the reaction CH3OH* → CH3O* + H* on Ir(211) was studied in r²SCAN+rVV10//rev-vdW-DF2 (remark: the same calculation in rev-vdW-DF2 missed its lab check), where its activation energy from the adsorbed reactant equals 0.63 eV and its transition-state level on the energy profile, with the gas-phase reactant as zero equals -0.48 eV.
SiI2CH2CHCH2* -> SiICH2CHCH2* + I* on IrSi(011) with Si termination, in the b < a < c setting was studied in RPBE//rev-vdW-DF2 (remark: the saddle has no imaginary mode on a rigid slab), where its activation energy from the adsorbed reactant equals 0.14 eV.
the reaction N2H4* → 2 NH2* on Mo(110) precovered with 1.1 PhEt per nm² (1.75 nm² cell, PhEt: ethylbenzene) was studied in optB88-vdW//rev-vdW-DF2 (remark: the same calculation in rev-vdW-DF2 missed its lab check on clean surfaces' barriers), where its activation energy from the adsorbed reactant equals 0.25 eV and its reverse activation barrier from the separately adsorbed products equals 3.02 eV.
the reaction Rh(CH2CHCH)(CO)2* → Rh(CO)2* + CH2CHCH* on Rh(111) was studied in r²SCAN+rVV10//rev-vdW-DF2 (remark: the same calculation in rev-vdW-DF2 missed its lab check; DFT didn't follow the whole path; the slab's lower magnetic state isn't used), where its activation energy from the adsorbed reactant equals 0.66 eV.
CNH* → CN* + H* on Ni/Si-terminated NiSi(111) was studied in rev-vdW-DF2 (remark: this method missed its lab check), where its activation energy from the adsorbed reactant equals 1.16 eV.
Within rev-vdW-DF2, the reaction Cu(dmap)2* → Cu(CH3N(CH3)CH2C(CH3)O)(dmap)* + H* on Al-terminated θ-CuAl2(001) precovered with 1.6 dmap per nm² (1.83 nm² cell, dmap: 1-dimethylamino-2-propoxide) (remark: this method missed its lab check on clean surfaces' barriers; the layer rearranges into a higher form than its reference, and a lower one may exist) is found to have an activation energy from the adsorbed reactant of 1.28 eV and a transition-state level on the energy profile, with the gas-phase reactant as zero of -2.12 eV.
Within RPBE//rev-vdW-DF2, the reaction Ta(NH3)I5* → Ta(NH3)I4* + I* on N-terminated ε-TaN(10-11) (remark: the top lies below the separated reactants or products) is found to have an activation energy from the adsorbed reactant of -0.01 eV.
Within rev-vdW-DF2, the reaction Ru(tmm)* → Ru* + tmm* on Ru(0001) (tmm: trimethylenemethane) (remark: this method missed its lab check) is found to have an activation energy from the adsorbed reactant of 0.49 eV.
Within rev-vdW-DF2, the reaction cyclo[C(CH3)(SiH2)CHCHCHCH]* → (MeCp)* + SiH2* on Sc/Si-terminated ScSi(010) (axes c < a < b) (remark: this method missed its lab check; the program warned about an electronic state) is found to have an activation energy from the adsorbed reactant of 0.38 eV.
the fragmentation of adsorbed TiI4 into adsorbed TiI3 and one iodine adatom on the Si-terminated (111) face of C54 TiSi2 precovered with titanium at an areal density of 17.6 atoms/nm² (1.36 nm² cell) was studied in RPBE//rev-vdW-DF2 (remark: an adsorbed state may be short-lived; it may split as it lands), where its activation energy from the adsorbed reactant equals 0.02 eV.
Within r²SCAN+rVV10//rev-vdW-DF2, the elementary step AlH3* + * → AlH2* + H* on Ni(111) (remark: the same calculation in rev-vdW-DF2 missed its lab check; a reactant or product has no intact minimum; further bonds break past the saddle) is found to have an activation energy from the adsorbed reactant of 0.06 eV and a transition-state level on the energy profile, with the gas-phase reactant as zero of -2.72 eV.
the reaction Ni(CH2CHCH2)(Cp)* → Ni(CH2CHCH2)* + (Cp)* on Al/Ni-terminated NiAl(110) was studied in rev-vdW-DF2 (remark: this method missed its lab check; the saddle is mainly another motion than the bond's breaking), where its activation energy from the adsorbed reactant equals 1.27 eV and its transition-state level on the energy profile, with the gas-phase reactant as zero equals 0.66 eV.
the surface reaction SiCl3OC(CH3)(CHC(CH3)(O))(ads) → SiCl2OC(CH3)(CHC(CH3)(O))(ads) + Cl(ads) on MnP-type RhSi(011) with Si termination (lattice parameters b < a < c) was studied in optB88-vdW//rev-vdW-DF2 (remark: the same calculation in rev-vdW-DF2 missed its lab check; a lower, chelated state may have been missed), where its activation energy from the adsorbed reactant equals 0.88 eV.
H atom transfer from adsorbed CH2C(CH)CH2 to the Al-terminated RuAl(100) surface, leaving CH2C(C)CH2* was studied in optB88-vdW//rev-vdW-DF2 (remark: the same calculation in rev-vdW-DF2 missed its lab check; the barrier may be too low, as DFT didn't follow the whole path), where its activation energy from the adsorbed reactant equals 1.35 eV.
the reaction SiC* → C* + Si* on Si-terminated tetragonal MoSi2(112) was studied in r²SCAN+rVV10//rev-vdW-DF2 (remark: the same calculation in rev-vdW-DF2 missed its lab check; the surface itself rearranges), where its activation energy from the adsorbed reactant equals 1.24 eV.
Within RPBE//rev-vdW-DF2, the reaction CpH* → (Cp)* + H* on Al/Ir-terminated IrAl(110) is found to have an activation energy from the adsorbed reactant of 1.12 eV and a transition-state level on the energy profile, with the gas-phase reactant as zero of 0.29 eV.
the elementary step SiCl(CH3)3* + * → Si(CH3)3* + Cl* on W(110) was studied in optB88-vdW//rev-vdW-DF2 (remark: the same calculation in rev-vdW-DF2 missed its lab check), where its activation energy from the adsorbed reactant equals 0.52 eV and its transition-state level on the energy profile, with the gas-phase reactant as zero equals -0.23 eV.
H atom transfer from adsorbed Si3H8 to the Si-terminated NbSi2(10-12) surface, leaving SiH3SiH2SiH2* was studied in r²SCAN+rVV10//rev-vdW-DF2 (remark: the same calculation in rev-vdW-DF2 missed its lab check; it probably has a faster way to split), where its activation energy from the adsorbed reactant equals 0.04 eV and its transition-state level on the energy profile, with the gas-phase reactant as zero equals -1.55 eV.
Within RPBE//rev-vdW-DF2, the reaction SiCl2OC(CH3)(CHC(CH3)(O))* → SiClOC(CH3)(CHC(CH3)(O))* + Cl* on Si-terminated NiSi2(111) is found to have an activation energy from the adsorbed reactant of 0.73 eV.
Within r²SCAN+rVV10//rev-vdW-DF2, the elementary step Co(CO)(NO)* → Co(CO)* + NO* on CoAl(110) with mixed Al/Co termination (remark: the same calculation in rev-vdW-DF2 missed its lab check; the energy of spin polarization is rev-vdW-DF2's; the saddle has no imaginary mode on a rigid slab; may be too high, as its change with spin is borrowed; the slab's lower magnetic state isn't used) is found to have an activation energy from the adsorbed reactant of 0.63 eV.
C2H5(ads) → C2H4(ads) + H(ads) on Ni-terminated δ-Ni2Si(100) (axes b < a < c) was studied in r²SCAN+rVV10//rev-vdW-DF2 (remark: the same calculation in rev-vdW-DF2 missed its lab check), where its activation energy from the adsorbed reactant equals 0.23 eV.
Within optB88-vdW//rev-vdW-DF2, the formation of Al(N(CH3)2)2* and N(CH3)2* from Al(N(CH3)2)3* on the RhAl(110) slab with both Al and Rh in the terminating layer (remark: the same calculation in rev-vdW-DF2 missed its lab check) is found to have an activation energy from the adsorbed reactant of 0.61 eV and a transition-state level on the energy profile, with the gas-phase reactant as zero of -2.24 eV.
CH3CHCCCH2* dissociation to CH3CCCCH2* + H* over the Ru/Si-terminated CsCl-type RuSi(110) slab was studied in rev-vdW-DF2 (remark: this method missed its lab check), where its activation energy from the adsorbed reactant equals 1.13 eV and its transition-state level on the energy profile, with the gas-phase reactant as zero equals -1.34 eV.
Within rev-vdW-DF2, the reaction CH3C(O)NC* → CH3CO* + CN* on Cu(111) (remark: this method missed its lab check) is found to have an activation energy from the adsorbed reactant of 1.19 eV.